Within HSE06, Sc substituting for Nb in cubic Nb₃Te (Pm3̄n) (1 in 24) is found to have a density of states within about 0.4 eV of the Fermi energy of 0.383 states/eV per atom.
Within optB88-vdW, Pt substituting for Ir in tetragonal Y₂IrPd₃Ga₄ (P4̄m2) (1 in 4) (remark: doubtful: it includes the strain energy of another functional's geometry) is found to have an energy of substitution of -0.48 eV.
Fe substituting for In in L12 Pt₃In (1 in 8) was studied in WC (remark: doubtful), where its total spin magnetic moment of the cell equals 4.688 μB.
Within r²SCAN, a trigonal CdTiTeO₆(112̄0) slab (P312) (7.7 Å film) is found to have a surface energy of 1.25 J/m2.
Within HSE06, Be2SSe (P-4m2) is found to have a theoretical widest gap in the density of states around EF of 3.385 eV and a theoretical electronic gap between occupied and empty levels of 3.385 eV.
a tetragonal Hf₂FePtSb₂(110) slab (I4̄2d) (4.4 Å film) was studied in LDA+U (remark: doubtful: it includes the strain energy of another functional's geometry), where its surface energy equals 1.83 J/m2.
Within HSE06, a neutral missing Pd atom in tetragonal PdAu₆ (P4/mmm) (28-atom cell, Au-rich) (remark: doubtful: it includes the strain energy of another functional's geometry) is found to have a formation energy E_f of 1.16 eV.
A (100) film of Y3Sc7 (about 8 Å thick ({110} on the underlying cubic axes), with Hf for the outermost Sc) was studied in rMS-RPBEl, where its density of states within about 0.2 eV of the Fermi energy equals 1.654 states/eV per atom.
Within PBEsol, an orthorhombic InAu₂Sb(100) slab (Pmmn) (8.8 Å film) is found to have a surface energy of 0.75 J/m2.
Within HLE17, neutral antisite Cu on the In sublattice in tetragonal Pd₂CuIn (I4/mmm) (32-atom cell) (remark: doubtful: the k-mesh, or the interpolation on it, may be too coarse) is found to have a density of states within about 0.4 eV of the Fermi energy of 0.248 states/eV per atom.
an orthorhombic Sc₆Ru₅Ge(001) slab (Immm) (13.5 Å film) was studied in r2SCAN+D3(BJ)-ATM+SOC (remark: doubtful), where its density of states within about 0.2 eV of the Fermi energy equals 0.636 states/eV per atom.
rhombohedral Hf₉Se₂S₁₆ (R3m) (far pair) was studied in SCAN+rVV10 (remark: doubtful: it includes the strain energy of another functional's geometry), where its pair interaction energy E_int (negative values indicate attraction) equals -0.003 eV.
monoclinic CdHg₇S₄Se₄ (Pm) was studied in WC, where its theoretical electronic gap between occupied and empty levels equals 0.000 eV.
cubic Sc₃Ga (Pm3̄m) was studied in PBEsol, where its density of states within about 0.2 eV of the Fermi energy equals 1.545 states/eV per atom and its mean magnitude of the group velocity on the Fermi surface equals 2.030 10⁵ m/s.
a monoclinic PtPdIn(010) slab (C2/m) (6.2 Å film) was studied in r²SCAN, where its density of states within about 0.2 eV of the Fermi energy equals 0.454 states/eV per atom.
Mn substituting for Ta in trigonal TaNb₂MoC₂ (P3m1) (1 in 4) was studied in HSEsol, where its density of states within about 0.4 eV of the Fermi energy equals 0.294 states/eV per atom, its electron spin polarization in an energy window around EF equals 11.49 %, its total spin magnetic moment of the cell equals 2.755 μB and its largest single-site spin moment (m_max) equals 3.562 μB.